First-principles data

Mg3AgCu2 (space group P4/mmm) was studied in HISS, where its density of states within about 0.4 eV of the Fermi level equals 0.248 states/eV per atom.
Within r2SCAN meta-GGA, Se substituting for P in NpP (space group Fm-3m) (6.25% Se) (remark: doubtful: the cells may be in different spin or electronic states, so their differences needn't come from the stated change) is found to have a density of states within about 0.4 eV of the Fermi level of 0.865 states/eV per atom, a spin polarisation near the Fermi level of 73.77 %, a net spin moment of the cell of 62.07 μB and a largest spin moment on one atom of 3.562 μB.
Within rev-vdW-DF2, YPt2Ge (space group P63/mmc) is found to have a density of states within about 0.4 eV of the Fermi level of 0.405 states/eV per atom.
Si at the Al position (10-fold site) in NiAl2 (space group I4/mmm) (1 in 20) was studied in DFT (PBEsol), where its density of states within about 0.4 eV of the Fermi level equals 0.379 states/eV per atom.
Al at the Sn position in YRh2Sn (space group I4/mmm) (1 in 8) was studied in LDA (VWN), where its density of states within about 0.4 eV of the Fermi level equals 0.461 states/eV per atom.
A neutral Sc vacancy in ScZr2InN (space group P4/mmm) (30-atom cell) was studied in HSE06 hybrid DFT, where its density of states within about 0.4 eV of the Fermi level equals 0.461 states/eV per atom.
Pd substituting for Ir (site 1 of 3) in Ru5Ir3AgCu (space group P3m1) (11.1% Pd) was studied in DFT-LDA, where its density of states within about 0.4 eV of the Fermi level equals 1.054 states/eV per atom, its spin polarisation near the Fermi level equals 0.25 % and its largest spin moment on one atom equals 0.224 μB.
Within r2SCAN+SOC, Al at the In position in TiAl3-type Pd3In (1 in 8) is found to have a density of states within about 0.4 eV of the Fermi level of 0.485 states/eV per atom.
Within DFT-LDA, Ta at the Sc position in full-Heusler ScPd2Sn (1 in 8) is found to have a density of states within about 0.4 eV of the Fermi level of 0.465 states/eV per atom.
Within r2SCAN meta-GGA, Ga at the Si position in ZrNi2Si2 (space group I4/mmm) (25% Ga) is found to have a density of states within about 0.4 eV of the Fermi level of 0.648 states/eV per atom.
Within HSE06 hybrid DFT, LaTi7Ni4 (space group Cm) (close pair) is found to have a density of states within about 0.4 eV of the Fermi level of 0.739 states/eV per atom.
Within WC, MoAl4 (space group Cm) is found to have a density of states within about 0.4 eV of the Fermi level of 0.361 states/eV per atom.